First-principles data

We ran r²SCAN on Al at the coincidence interface of Ru(0001) with TiN(001) (most stable site, one solute atom per 1.01 nm², matched at 16:11 surface cells, rotated by 4.3°, TiN strained by 3.1% and -0.2%) (remark: an idealized interface, with no sites tried inside the TiN) and found that its shortest Al-Ru distance from the solute is 2.50 Å, its shortest Al-N distance from the solute is 2.84 Å, its shortest Al-Ti distance from the solute is 2.86 Å, its net atomic charge of the Al solute (Bader) is 1.72 e and its Voronoi volume of the Al solute is 14.0 Å³.